Simulation summary

1. 21R-silicon carbide [R3m], [0001] axis strained uniaxially by -0.75%: DFT (PBEsol) hole eff. mass (directional harmonic avg.) 0.629 m₀, strain energy per atom 0.997 meV/atom, uniaxial stress (+ tensile, − compressive) -4.065 GPa [experiment: unstrained SiC (phase not stated): hole mass 1 m_e]
2. ZrSiC2 [P3m1]: DFT (PBE) lowest zone-centre optic mode frequency (negative when imaginary) 18.20 cm⁻¹